Calculated properties

| Compound | Space group | Method | Remark | Formation energy referenced to the R3̄m phases of Ba₂MgB₂O₆ and Ba₂MgAl₂O₆ [meV/atom] |
|---|---|---|---|---|
| rhombohedral Ba₂MgAlBO₆ | R3m | PBEsol+D3(BJ) | doubtful: it includes the strain energy of another functional's geometry | 13.02 |